Simulation summary

[r2SCAN+rVV10 with HSE06 band edges] Cmcm La3TaO7(110) on Fd-3m Ge(111): valence offset (film less substrate) = -2.40 eV, conduction offset (film less substrate) = 1.86 eV
[r2SCAN+rVV10 with HSE06 band edges] R-3m CsICl2(0001) on P63/mmc MoSe2(0001): valence offset (film less substrate) = -0.931 eV, conduction offset (film less substrate) = 0.873 eV
[r2SCAN+rVV10 with HSE06 band edges] R3m BaTiO3(11-20) on P-4m2 CdZnTe2(100) [zincblende (110)]: valence offset (film less substrate) = -2.41 eV, conduction offset (film less substrate) = -0.273 eV
[r2SCAN+rVV10 with HSE06 band edges] Fd-3m Si(110)/Pbca HfO2(010) heterojunction: valence offset (film less substrate) = 4.34 eV, conduction offset (film less substrate) = -0.555 eV [observed: the interface of Si with HfO2: valence band offset 3.1 eV (Si's edge is the higher, film, XPS), conduction band offset 2 eV (in size, film, internal photoemission)]
[r2SCAN+rVV10 with HSE06 band edges] Pnma SrZrO3(010)/I4/mmm Ba2SnO4(001) heterojunction: valence offset (film less substrate) = -0.123 eV, conduction offset (film less substrate) = 0.759 eV
[r2SCAN+rVV10 with HSE06 band edges] F-43m BAs(111)A/F-43m BeS(111)B heterojunction, lattice match 2: valence offset (film less substrate) = 2.97 eV, conduction offset (film less substrate) = 0.642 eV
[r2SCAN+rVV10 with HSE06 band edges] Fm-3m Rb2O(100)/P63/mmc MoSe2(0001) heterojunction, lattice match 2: valence offset (film less substrate) = 0.332 eV, conduction offset (film less substrate) = 1.68 eV
[r2SCAN+rVV10 with HSE06 band edges] P42/nmc ZrO2(101)/F-43m BP(111)B heterojunction, lattice match 2: valence offset (film less substrate) = -3.62 eV, conduction offset (film less substrate) = 0.125 eV
[r2SCAN+rVV10 with HSE06 band edges] P21/c SrNb2O6(010) on Pnma GeSe(001): valence offset (film less substrate) = -2.88 eV, conduction offset (film less substrate) = 0.299 eV
[r2SCAN+rVV10 with HSE06 band edges] Fm-3m CaF2(110)/Fd-3m Ca2Nb2O7(110) heterojunction: valence offset (film less substrate) = -3.59 eV, conduction offset (film less substrate) = 2.98 eV
[r2SCAN+rVV10 with HSE06 band edges] R-3m KPrTe2(10-14)/F-43m DyNiSb(110) heterojunction (remark: 4f levels left out): valence offset (film less substrate) = -1.28 eV, conduction offset (film less substrate) = -0.113 eV
[r2SCAN+rVV10 with HSE06 band edges] F-43m BeTe(110)/P63/mmc GaS(0001) heterojunction: valence offset (film less substrate) = 0.623 eV, conduction offset (film less substrate) = 0.729 eV
[r2SCAN+rVV10 with HSE06 band edges] Pnma GdAlO3(001)/F-43m ZnS(110) heterojunction (remark: 4f levels left out): valence offset (film less substrate) = -1.83 eV, conduction offset (film less substrate) = 1.61 eV
[r2SCAN+rVV10 with HSE06 band edges] P63/mmc InSe(0001)/P63/mmc CaIn2P2(0001) heterojunction: valence offset (film less substrate) = -1.05 eV, conduction offset (film less substrate) = -1.07 eV
[r2SCAN+rVV10 with HSE06 band edges] Pnma SrCaSi(001) on P4/mmm TlAlF4(001): valence offset (film less substrate) = 4.20 eV, conduction offset (film less substrate) = -0.225 eV
[r2SCAN+rVV10 with HSE06 band edges] Pm-3m KTaO3(110)/Pnma Sb2Se3(100) heterojunction: valence offset (film less substrate) = -1.67 eV, conduction offset (film less substrate) = 0.418 eV
[r2SCAN+rVV10 with HSE06 band edges] R-3 CaSnF6(01-12) on Cm InGa3N4(010) [wurtzite (11-20)]: valence offset (film less substrate) = -4.29 eV, conduction offset (film less substrate) = 1.49 eV
[r2SCAN+rVV10 with HSE06 band edges] R-3m RbSmS2(0001) on Fm-3m SrF2(111) (remark: 4f levels left out): valence offset (film less substrate) = 6.82 eV, conduction offset (film less substrate) = 0.839 eV
[r2SCAN+rVV10 with HSE06 band edges] I-42d ZnSnSb2(110) on F-43m InAs(110): valence offset (film less substrate) = 0.586 eV, conduction offset (film less substrate) = 0.657 eV
[r2SCAN+rVV10 with HSE06 band edges] R-3m KPrS2(10-14) on Fm-3m PbSe(100) (remark: 4f levels left out): valence offset (film less substrate) = -1.83 eV, conduction offset (film less substrate) = 0.938 eV
[r2SCAN+rVV10 with HSE06 band edges] I4/mmm Li2CN2(101)/Cmc21 Si2N2O(110) heterojunction: valence offset (film less substrate) = 1.39 eV, conduction offset (film less substrate) = -0.341 eV
[r2SCAN+rVV10 with HSE06 band edges] F-43m ZnS(100)/Cmc21 Bi2SiO5(100) heterojunction: valence offset (film less substrate) = 1.58 eV, conduction offset (film less substrate) = 1.25 eV
[r2SCAN+rVV10 with HSE06 band edges] P-4m2 InGaP2(112) [zincblende (110)]/P63/mmc MoSe2(0001) heterojunction: valence offset (film less substrate) = -0.168 eV, conduction offset (film less substrate) = 0.211 eV
[r2SCAN+rVV10 with HSE06 band edges] I4/mmm K2HgO2(110)/P42/mnm MgF2(101) heterojunction: valence offset (film less substrate) = 3.40 eV, conduction offset (film less substrate) = -2.94 eV
[r2SCAN+rVV10 with HSE06 band edges] F-43m ZnS(110)/Pm-3m K3AuO(110) heterojunction, lattice match 3: valence offset (film less substrate) = -2.99 eV, conduction offset (film less substrate) = -0.993 eV
[r2SCAN+rVV10 with HSE06 band edges] F-43m ScPtSb(110)/C2/c LuNbO4(110) heterojunction: valence offset (film less substrate) = 4.25 eV, conduction offset (film less substrate) = -0.171 eV
[r2SCAN+rVV10 with HSE06 band edges] I41/amd ThSiO4(100)/F-43m CdTe(110) heterojunction: valence offset (film less substrate) = -3.14 eV, conduction offset (film less substrate) = 2.37 eV
[r2SCAN+rVV10 with HSE06 band edges] P-3m1 Ge2As2Te5(0001)/F-43m GaAs(111)B heterojunction: valence offset (film less substrate) = -0.364 eV, conduction offset (film less substrate) = -1.22 eV
[r2SCAN+rVV10 with HSE06 band edges] F-43m GaAs(111)B/P41212 TeO2(100) heterojunction: valence offset (film less substrate) = 2.51 eV, conduction offset (film less substrate) = -0.306 eV
[r2SCAN+rVV10 with HSE06 band edges] I4/mmm Ba2ZrS4(001) on F-43m AlP(110), fit 2: valence offset (film less substrate) = -0.354 eV, conduction offset (film less substrate) = -1.26 eV
[r2SCAN+rVV10 with HSE06 band edges] R-3 BaSnF6(01-12) on F-43m TiCoSb(110): valence offset (film less substrate) = -5.99 eV, conduction offset (film less substrate) = 0.365 eV
[r2SCAN+rVV10 with HSE06 band edges] F-43m BN(100)/I41/amd BaCu2O2(001) heterojunction: valence offset (film less substrate) = -0.425 eV, conduction offset (film less substrate) = 2.78 eV